Calculated properties

With r2SCAN+rVV10, we obtain for MoO2Cl2 adsorbed on a full inhibitor layer of aniline (bound by aniline + OH* → C6H6N* + H2O; 4.2 per nm²) on a-HfO₂ (6.7 OH/nm²) (surface cell area 1.19 nm²) (remark: one patch of a glass that a learned potential made) a minimum O(molecule)–H(inhibitor) distance of 2.20 Å, a Mo height of the precursor above the pristine layer's top heavy atom of -0.7 Å and a net Bader charge of the adsorbed molecule of -0.09 e.
With DFT (r2SCAN), we obtain for self-trapped holes (a peroxide at charge +2) in amorphous In-Zn oxide (In:Zn = 1:2) (on atoms within a few Å of an O site at the top of the valence band, originally bonded to Zn at 1.92 Å, Zn at 1.94 Å, In at 2.09 Å, Zn at 2.10 Å, Fermi level at the conduction band minimum, against the perfect film) (remark: a learned potential made the glass; not checked against measurements, and a related check on crystals missed; one site in one model; the holes would rather be in the valence band) a formation energy of the defect in the +2 charge state of 2.61 eV.
Calculations on an O atom (bonded to 3 In and 1 Zn; 2.63 Å from the defect) at an O vacancy holding two H (charge +2; as one H on metal and a hydroxyl; the missing O was bonded to 4 In and 1 Zn; nearest metals Zn at 2.0 Å, In at 2.3 Å, In at 2.6 Å, In at 2.7 Å and In at 2.8 Å) in amorphous oxide of In and Zn in the atomic ratio 5:1 with DFT (r2SCAN) (remark: not checked against measurements; a learned potential made the glass; without the cell's charged background, about 0.2 eV higher per unit of positive charge; with the core hole its sign may differ) yield an initial-state O 1s core-level binding energy shift relative to the O average in the defect-free film of 0.65 eV and an initial-state chemical shift of the O 1s XPS binding energy from the same atom's defect-free value of 0.28 eV.
Calculations on monoclinic P21/c ZrO₂ doped with 6.25% Ti on the cation sites (lattice-matched to the polar phase's (111) plane under +3% biaxial strain, own minimum-energy orientation, cation disorder from a single Zr₃₀Ti₂O₆₄ SQS) with r2SCAN+rVV10 yield an effective coordination number (ECN) of Ti of 5.9, an average length of bonds to Ti of 2.021 Å, an effective coordination number (ECN) of Zr of 6.7, an average length of bonds to Zr of 2.143 Å, an effective coordination number (ECN) of O of 3.4 and an average length of bonds to O of 2.132 Å.
With r2SCAN+rVV10 + harmonic transition-state theory on rescaled r2SCAN geometries and vibrations, we obtain for F interstitial migration in titanium disilicide (#70) (a < b < c, along the fastest direction [100], p(F₂) = 1 bar, assuming a dilute solution and no compound formation) (remark: not checked against measurements) a log₁₀[Φ/(atoms m⁻¹ s⁻¹)] at 400 °C of 16.9 and a log₁₀[Φ/(atoms m⁻¹ s⁻¹)] at 800 °C of 17.3.
Calculations on planar-constrained hexagonal h-GaN with 41.7% of the cations replaced by Sc (in-plane cell vectors of the wurtzite phase's (0001) plane scaled by +2% biaxial strain, one special quasi-random Ga₂₈Sc₂₀N₄₈ cell) with DFT (r2SCAN) (remark: not checked against measurements) yield an a-axis length of 3.404 Å and a unit-cell parameter c of 4.678 Å.
With ωB97M-V//ωB97X-D3(BJ), we obtain for gaseous Mo(SiMe3)F5 (name: pentafluoro(trimethylsilyl)molybdenum) (remark: not checked against measurements; the neutral has a lower form) an IP_vert of 9.70 eV, an IE_ad (rearranged cation structure) of 6.23 eV and a vertical electron affinity EA_v of 2.41 eV.
Calculations on interstitial fluorine at the Σ3 (112)[11̄0] symmetric tilt GB in NiAl (CsCl structure type) (solute coverage of one atom per 0.80 nm²) with DFT (PBEsol) (remark: not checked against measurements) yield a segregation energy of the most favorable segregation site, with respect to an interstitial site in bulk NiAl (negative for binding) of -0.80 eV.